Compound  Symmetry  Method  Result
CrMnAc2O6  Cmmm, No. 65  r²SCAN+U  formation energy -3.1 eV per atom
In5IrBa  P4/mmm, No. 123  DFT (r2SCAN)  states at the Fermi level per eV per atom of its element (Ba 5d) 0.39; states at the Fermi level per eV per atom of its element (Ir 5d) 0.32; states at the Fermi level per eV per atom of its element (In 5s) 0.039; states at the Fermi level per eV per atom of its element (In 5p) 0.24